LAK on r²SCAN geometries predicts that an O atom (bonded to 2 Ga and 1 Zn; 3.64 Å from the defect) at an O vacancy holding one H (charge +1; as H on metal; the missing O was bonded to 1 In, 1 Ga and 1 Zn; nearest metals Ga at 2.0 Å, In at 2.1 Å, Zn at 2.7 Å, In at 3.1 Å and Ga at 3.4 Å) in amorphous phase of InGaZnO4 (270 K/ps quench) (remark: such values missed their lab check; a learned potential made the glass) has a C_Q(¹⁷O) of 5.02 MHz.
r²SCAN on r²SCAN+rVV10 geometries predicts that a surface O atom (bonded to H and Si, and to Hf of the adsorbate; 0.6 Å below the adsorbate-free surface's top heavy atom) beside the adsorbed product of the step O-H* + (O)2Hf(NEtMe)2* → (O)3Hf(NEtMe)* + HNEtMe (earlier: Hf(NEtMe)4 binds at O-H and loses NEtMe as HNEtMe, then the grafted group loses NEtMe as HNEtMe to another O-H) on amorphous SiO2 with 4.1 OH per nm² (coverage 0.69 per nm²) (remark: one small patch, and a learned potential made the glass; the surface is metastable, as it has a lower form; the product may have lower forms) has a ground-state partial charge on O from Bader analysis of -1.46 e and a Bader charge on O in the core-hole state, including the charge of the hole of -1.05 e.
r²SCAN+rVV10 gives the reaction Hf(NMe2)4 → Hf(NMe2)3* + NMe2* (dissociative adsorption) on bare monoclinic ZrO2(-111) (1.33 nm² cell) a d(Hf-O) of the new bond, product of 1.91 Å and a d(N-Zr) of the new bond, product of 2.11 Å.
LC-ωPBE-D3(BJ)/SMD//B3LYP-D4 predicts that the aqueous cleavage of the Si-O bond of Si(OH)3-OSi(OH)3 (a cluster model of SiO2) by water (no further explicit waters, etchant at 1 mol/L, associative path) (remark: this method missed its lab check; the change with temperature is unreliable) has a common logarithm of the transition-state theory (TST) rate per bond per second in pure water at 80 °C of -8.5 and a common logarithm of the transition-state theory (TST) rate per bond per second in pure water at 160 °C of -5.6.
r2SCAN gives As substituting for Si at the coincidence interface of Si-terminated CoSi2(111) with Ta-terminated WC-type TaN(0001) (one solute atom per 0.86 nm², matched at 7:12 surface cells, rotated by 10.9°, TaN strained by -2.2% and -2.2%) (remark: not checked against measurements; an idealized interface, with no sites tried inside the TaN) a solute binding energy at the most stable site relative to a substitutional site in bulk CoSi2, negative if bound of -0.41 eV.
ωB97M-V//ωB97X-D3(BJ) predicts that the MoF4 + HF abstraction channel of the gas-phase H + MoF5 reaction (remark: this method missed its lab check on activation energies) has an enthalpy of activation at 298 K (triplet pathway, from separated reactants) of 36.6 kJ mol⁻¹.
r²SCAN-D4//ωB97X-D3(BJ) gives gaseous Ni(OH)(acac) (name: (acetylacetonato)(hydroxo)nickel) (remark: not checked against measurements) an adiabatic electron affinity (AEA) of 1.10 eV and an anion vertical electron detachment energy (VEDE) of 1.59 eV.
RPA@PBEsol//r²SCAN+rVV10 predicts that aniline adsorbed on bare Cu(111) (coverage 1.14 per nm², intact) (remark: this method missed its lab check) has a ΔE_ads (negative means binding) of -0.81 eV.
HSE06 gives N in place of O with additional H near the interface of amorphous SiO2 atop amorphous InGaZnO4 in model 2 (1.5 Å into the amorphous InGaZnO4 from interface 1) (remark: one site in one model; the passivant doesn't stay bonded at the defect; not checked against measurements) an E_b(H) at constant q = +1 (vs. free H atom, E_b > 0 means bound) of 3.09 eV.
r2SCAN predicts that an O atom (bonded to 1 In and 2 Ga; to 3 Ga without the defect; 2.89 Å from the defect) at an O vacancy holding one H (charge -1; as H on metal; the missing O was bonded to 1 In and 2 Ga; nearest metals Ga at 1.8 Å, Ga at 2.0 Å, Ga at 2.8 Å, In at 3.0 Å and Zn at 3.3 Å) in In-Ga-Zn oxide (amorphous, 1:3:2 metal atomic ratio) (remark: such values missed their lab check; a learned potential made the glass; metals trap two of the electrons, and in HSE06 such forms are almost never as stable as charge +1; includes a lasting rearrangement of the glass) has a C_Q(¹⁷O) of 4.43 MHz and a η_Q of 0.63.
HSE06 gives a substitutional As impurity at the N site in beta-silicon nitride in P6_3/m (on the N site with 3 Si neighbours at a mean 1.73 Å, net spin 0 μB at charge +2 and 1 μB at charge +1) (remark: one charge is never the lowest (negative U)) a (+2/+1) defect level above the top of the valence band of 1.69 eV and a (+2/+1) defect level below the bottom of the conduction band of 4.07 eV.
PBE0-D3(BJ)/SMD//B3LYP-D4 predicts that the aqueous cleavage of the Si-F bond of Si(OSiH3)3-F (a cluster model of fluorinated SiO2) by water (helped by HF) (3 further explicit waters, etchant at 1 mol/L, associative path) (remark: this method missed its lab check; the change with temperature is unreliable) has a log10 of the per-bond transition state theory rate in s⁻¹ at 80 °C in 1 M etchant of -1.4.